{"formula": "adlayer of atomic Si on Si-terminated HfSi(210) (axes b < c < a)", "case": "1.07 nm² cell", "xc": "r2SCAN+rVV10//rev-vdW-DF2", "remark": "not checked against measurements; lies above a mixture of thinner and denser layers in rev-vdW-DF2", "E_f per adsorbate at 3.7 nm⁻² (average, referenced to SiH₄(g) and H₂(g)) [eV]": -0.09, "E_f per adsorbate at 5.6 nm⁻² (average, referenced to SiH₄(g) and H₂(g)) [eV]": -0.07, "E_f per adsorbate at 7.5 nm⁻² (average, referenced to SiH₄(g) and H₂(g)) [eV]": -0.10, "E_f per adsorbate at 9.4 nm⁻² (average, referenced to SiH₄(g) and H₂(g)) [eV]": -0.15, "E_f per adsorbate at 11.2 nm⁻² (average, referenced to SiH₄(g) and H₂(g)) [eV]": -0.16, "E_f per adsorbate at 13.1 nm⁻² (average, referenced to SiH₄(g) and H₂(g)) [eV]": -0.17}